Compound; System; Theory; Remark; Result
single absorbed water molecule in amorphous InGaZnO₄ (as H2O or 2 OH); mean over sites next to voids; HISS; "a learned potential made the glass; not checked against measurements, and a related check on crystals missed"; energy as two hydroxyls less that as the whole molecule -0.40 eV
gaseous SiH2(NHtBu)2; name: bis(tert-butylamino)silane (BTBAS); ωB97M-V without VV10//ωB97X-D3(BJ); -; dipole moment 1.25 D
α-silicon nitride; indium substituting for silicon, at the 6c position, 4 × N at ⟨d⟩ = 1.74 Å, under the growth limit most favourable to the dopant (Δμ_In = 0 eV, Δμ_Si = -1.6 eV, zero = pure element); r2SCAN with HSE06 band edges; "not converged with the cell's size; not checked against measurements"; "formation energy with Fermi level at valence band top (charge +1) 4.07 eV; formation energy with Fermi level at valence band top (charge -1) 5.48 eV; formation energy with Fermi level at valence band top (charge -2) 11.78 eV; formation energy with Fermi level in mid gap 2.41 eV"
gaseous bis(hexafluoroacetylacetonato)palladium (Pd(hfac)2); "C atom (bonded to 3 F and C; one of 4 alike), isolated molecule"; HSE06 ΔSCF on r2SCAN+rVV10 geometries; its lab check passed, but lacked some of these elements; "core-level C 1s binding energy (from the vacuum level, calibrated to one measured line) 298.94 eV; core-level C 1s binding-energy shift (relative to C bonded to 4 H in gaseous CH4) 8.09 eV"
surface reaction OH(ads) → H(ads) + O(ads) on Co(0001); -; rev-vdW-DF2; not checked against measurements; reaction energy (each species adsorbed separately) -0.31 eV
hydrogen-free silicon oxycarbide glass with 9 atomic percent carbon (simulated as Si₄₂C₁₀O₆₄); reaction Si-O + HCl → Si-Cl + H-O of one molecule with one Si-O bond, at one 1.68 Å bond picked for a low product, with the attacked Si bonded to 3 O and 1 C, and the leaving O to 2 Si at an angle of 125° to the bond, with the molecule beside it, before it reacts; r2SCAN+rVV10; the glass is a bond-switching model; "Bader charge of the attacked Si 3.14 e; Bader charge of the leaving O -1.62 e; Bader charge of the molecule's Cl -0.35 e; Bader charge of the transferred H 0.35 e"
gaseous Fe(O2CH); name: (formato)iron; binary-encounter-Bethe (BEB) theory on Hartree-Fock orbitals with an ωB97M-V threshold; "not checked against measurements; Hartree-Fock's electronic state may differ from DFT's; a ground state's spin is unsure"; "peak total electron-impact ionization cross section 7.54 Å²; electron energy at the peak of the ionization cross section 92 eV"
Ge dangling bond back-bonded to three Ge atoms near the Al₂O₃/Ge(001) interface; 0.3 Å deep in Ge, interface 1, top Al₂O₃/Ge(001) interface; HISS; "one site in one model; shallow levels aren't counted; includes a wider rearrangement of the stack"; stable charge across the gap of Ge 1 e